When As replacing Sb (As(Sb)) in orthorhombic Ge2Nb5Sb (space group Fmmm) (1/4 substitution) is calculated with r²SCAN+SOC, the density of states within about 0.4 eV of the Fermi energy is 0.527 states/eV per atom.
When hexagonal AlC2GeNb4 (space group P-6m2) is calculated with HSE06, the density of states within about 0.4 eV of the Fermi energy is 0.317 states/eV per atom.
We ran r²SCAN+SOC on Pb replacing Al (Pb(Al)) in cubic Laves phase lanthanum dialuminide (1/32 substitution) and found that its density of states within about 0.4 eV of the Fermi energy is 0.509 states/eV per atom.
When monoclinic Ru6Ti5Zn (space group C2/m) is calculated with optB88-vdW, the density of states within about 0.4 eV of the Fermi energy is 0.488 states/eV per atom.